We ran hybrid DFT (HSE06) on CsAuCuCl3 [Ama2] and found that its calculated Eg is 2.40 eV.
We ran PET-OMat-S (machine-learned potential) on WMo6C7 [Cm] ((100)-plane biaxial strain: +1%) and found that its atomic volume is 10.6 Å^3/atom.
We ran PBE+U on Mn2CoSb2O8 [P21/c] and found that its unit-cell edge length a is 5.825 Å, its b lattice parameter is 9.364 Å, its c-axis lattice parameter is 9.951 Å and its lattice parameter β (conventional cell) is 124.3 °.
We ran DFT (PBE) on V3Mn3Sn2 [Pm] (remark: doubtful) and found that its magnetic moment is 0.50 μB/atom.
When Li2AuAs [Fm-3m] is calculated with SevenNet-0 (machine-learned potential), the E_form is -0.45 eV atom⁻¹.
When NiCu3 [R-3m] is calculated with DFT (PBEsol) (remark: doubtful), the ⟨vF⟩ is 5.488 10⁵ m/s.
When TaNbWC3 [P3m1] is calculated with DFT (r2SCAN), the E_form is -0.40 eV atom⁻¹.
We ran PET-MAD-S 1.6 (machine-learned potential) on MgTl2As2 [R-3m] and found that its softest optical mode frequency at q = 0 (negative if unstable) is 44.07 cm^-1.
We ran PBE+D3(BJ) on Ge2CO2 [I-4m2] ((001)-plane biaxial strain: +0.5%) and found that its ε(0) is 9.2.
When Hf3V3Al6C10 [P-3m1] is calculated with AM05 (remark: doubtful: it includes the strain energy of another functional's geometry), the E_form is -0.36 eV atom⁻¹.
When MgZn5O6 [P-3m1] (under uniaxial strain of -2% in the [11-20] direction) is calculated with rigid-ion Morse (force field), the atomic volume is 9.0 Å^3/atom.
We ran DFT (PBEsol) on Pb2ZrHfO6 [P4mm] (at 7.5 GPa) and found that its unit-cell edge length a is 5.723 Å, its c-axis lattice parameter is 4.143 Å, its ρ is 9.545 g/cm³, its average nearest-neighbor distance ⟨dNN⟩ is 2.110 Å and its average nearest-neighbor distance at the 6-coordinate Hf site is 2.046 Å.